Calculated properties

- amorphous In-Zn-O with In:Zn = 5:1, In atom (bonded to 6 O at 2.11 to 2.44 Å), defect-free, quenched sample 7: HSE06 on r2SCAN geometries (remark: such values missed their lab check, which had only other elements; a learned potential made the glass) quadrupole coupling C_Q of ¹¹⁵In -184 MHz
- cubic SiC (3C, F-43m) doped with 7.6×10²⁰ cm⁻³ Ti (1.56% of the Si sites), periodic array of neutral dopants, at the undoped r2SCAN lattice, no spin-orbit coupling: HSE06 on r2SCAN geometries (remark: not checked against measurements) band velocity relative to the undoped band's (corrected for the array's band folding, conduction band, at the level that one electron per dopant would reach) 0.95, spectral weight kept by the unfolded band (conduction band, at the level that one electron per dopant would reach) 94 %, share of the band on Ti (conduction band, at the level that one electron per dopant would reach) 6.8 %, share of the band on the replaced atom before doping (conduction band, at the level that one electron per dopant would reach) 1.1 %